Calculated properties

According to TASK, interstitial H near the interface of amorphous HfO2 on monolayer WSe2 (0.3 Å into the monolayer WSe2 from interface 1, bonded to 1 O at charge +1, bonded to 1 Hf at charge -1) (remark: one site in one model; one charge is only metastable; its depth differs with its charge; the same calculation in HSE06 missed its lab check) has a transition level above valence band of monolayer WSe2 (+1/0) of 2.72 eV and a transition level above valence band of monolayer WSe2 (0/-1) of -0.36 eV.